{"compound": "GeSiP2", "space_group": "#8", "system": "nanosheet, 3-layer-thick film", "method": "PBE+D3", "remark": "doubtful", "CBM depth below vacuum [eV]": 4.12}
{"compound": "rock-salt CdO", "expt.": "Debye temperature = 255 K (NaCl type, 298 K, diffraction, X-ray Debye-Waller factors)", "method": "r²SCAN", "aggregate compressional wave velocity V_P [km/s]": 5.191, "polycrystalline transverse sound velocity [km/s]": 2.556, "Debye temperature Θ_D from the average sound velocity [K]": 363.1}
{"compound": "ZrNI", "space_group": "R-3m", "system": "neutral Zr vacancy, 24-atom cell, from the pure elements", "method": "PBE+D3(BJ)", "formation energy E_f [eV]": 9.62}
{"compound": "orthorhombic FeB4(010) surface", "system": "7.9 Å thick layer", "method": "DFT-LDA", "remark": "doubtful: it includes the strain energy of another functional's geometry", "surface energy σ [J/m2]": 4.35}